fluorine-terminated rutile GeO2(110) (terminal F: 5.6 nm⁻², bridging F: 5.6 nm⁻²) after O → 2 F substitution at 5.6 sites/nm², surface unit cell of 1.07 nm²; r2SCAN+rVV10 (remark: a rebuilt layer, which a real surface needn't reach; sensitive to the slab's thickness); mean F-Ge bond length (added F bonded to 1 Ge) 1.683 Å